PBE predicts that ordered Ge0.5Si0.5O2 in I4_1/amd has a ΔEf of -1.8 eV per atom.
PBE predicts that HfSi3O8 in C2 has a ΔEf of -2.9 eV per atom.
PBE+D3(BJ) predicts that SnPtSe4 in P2/m has a ΔEf of -0.4 eV per atom.
SevenNet-0 (machine-learned potential) predicts that a sheet of Cr2AsPS8 has a ΔEf of -0.4 eV per atom.